DFT results

Calculations on the LaSb(11-22) surface in No. 187 with r2SCAN meta-GGA yield a surface energy of 0.7 J/m².

With r2SCAN meta-GGA, we obtain for GdMnCoCu3 in No. 38 a net moment of 0.5 μB per atom.

With r2SCAN+U, we obtain for LaNpO4 in No. 123 a volume of 14 Å³ per atom.

With HSE06 hybrid DFT, we obtain for AuScS2 in No. 166 an energy of formation of -1.4 eV per atom.

With r2SCAN meta-GGA, we obtain for ordered Mg0.5Zn0.5O in No. 115 (temperature: 300) a lattice thermal conductivity in its best direction at 300 K by the Boltzmann equation in r2SCAN of 47.18 W/(m K), a mean lattice thermal conductivity with one isotope of each element at 300 K by the Boltzmann equation in r2SCAN of 46.48 W/(m K), a share of the heat-carrying phonons' scattering that is by four-phonon collisions at 300 K by the Boltzmann equation in r2SCAN of 5.7 %, a free path beyond which half of the heat is carried at 300 K by the Boltzmann equation in r2SCAN of 90.6 nm, a lattice thermal conductivity along a at 300 K by the Boltzmann equation in r2SCAN of 47.18 W/(m K) and a lattice thermal conductivity along b at 300 K by the Boltzmann equation in r2SCAN of 47.18 W/(m K).

Calculations on ordered In0.5Ga0.5F3 in No. 201 with r2SCAN meta-GGA yield a bulk modulus of 36 GPa.

With Meep, on r2SCAN+U with the gap of HSE06, we obtain for Mo4O11F in Pc (gap: HSE06, wavelength: 281, period: 113, width: 34, height: 170) a wire-grid extinction ratio at 281 nm of 39.4 dB and a wire-grid transmittance at 281 nm of 40 %.

Calculations on Mg14GeO13 in R-3m with r2SCAN meta-GGA yield a shear modulus of 120 GPa and a Young's modulus of 284 GPa.

With r2SCAN+rVV10, we obtain for the (001) surface of RbSbS2 in C2/c an ionization potential of 4.8 eV.

Calculations on K2NaWF6 in No. 225 with r2SCAN+U yield a density of 4.29 g/cm³ and an energy above competing phases of 2 meV/atom.

Calculations on MnFeNi2B4 in No. 25 with r2SCAN, quasi-harmonic to first order yield a mean linear thermal expansion at 300 K by r2SCAN of 8.1 10⁻⁶/K, a mean linear thermal expansion from 300 to 1000 K by r2SCAN of 9.8 10⁻⁶/K, a mean Grüneisen parameter at 300 K by r2SCAN of 1.56 and a thermal pressure coefficient at 300 K by r2SCAN of 5.88 MPa/K.

Calculations on BiMnTiO5 in No. 55 with r2SCAN+U yield a density of 6.69 g/cm³ and an energy above competing phases of -3 meV/atom.

With HSE06 hybrid DFT, we obtain for KLaCu2B2S6 in No. 1 an electronic permittivity of 4.57, a lowest optical vibration at Γ of 41 cm⁻¹ and a highest vibration at Γ, with the longitudinal shift of 898 cm⁻¹.

Calculations on the (11-24) surface of ZnMnMo3O8 in P63mc with r2SCAN+U yield a surface energy of 1.2 J/m².

With r2SCAN meta-GGA, we obtain for LuTh2Si6C2N9 in No. 100 a density of 6.43 g/cm³, an energy above competing phases of 47 meV/atom and a cohesive energy of 6.37 eV/atom.

Calculations on the (11-24) surface of DyGaAl in P63/mmc with r2SCAN meta-GGA yield a work function of 3.6 eV.